{"compound": "In2GaAl3N6", "space_group": "Cm", "system": "-2.4% uniaxial strain along [100]", "method": "GGA-PBEsol", "volume [A^3/atom]": 12.0}
{"compound": "InScAl2N4", "space_group": "R3m", "method": "PET-MAD-S 1.6+D3(BJ) (machine-learned potential)", "volume [A^3/atom]": 10.0}
{"compound": "HfBa2O4", "space_group": "I4/mmm", "method": "GGA-PBEsol", "volume [A^3/atom]": 16.5}
{"compound": "butter of antimony", "space_group": "R-3", "system": "at 1 GPa", "method": "optB88-vdW", "volume [A^3/atom]": 28.8}
{"compound": "CuTa", "space_group": "R-3m", "method": "ADP (force field)", "remark": "doubtful: it relaxed to a cell whose proportions differ from the given one's by over 8%", "volume [A^3/atom]": 16.0}
{"compound": "GaIn3Se3S", "space_group": "P3m1", "system": "+1% biaxial strain in the (0001) plane", "method": "PET-OMAD-S+D3(BJ) (machine-learned potential)", "volume [A^3/atom]": 26.0}
{"compound": "Pb3Ge3WO12", "space_group": "R3", "method": "GGA-PBEsol", "volume [A^3/atom]": 17.1}
{"compound": "RhHfGe", "space_group": "P-62m", "system": "at 6 GPa", "method": "r²SCAN", "volume [A^3/atom]": 15.8}